Calculated properties

| crystal | symmetry | case | method | result |
|---|---|---|---|---|
| rubidium zinc phosphide RbZnP | P6$_3$/mmc, no. 194 | (11$\bar{2}$0) surface, 6.1-Å-thick slab | LDA | electron affinity χ 2.91 eV |
| Al$_3$GaBAs$_5$ | Imm2, no. 44 | (100) surface, 7.7-Å-thick slab | r²SCAN | IP 5.20 eV |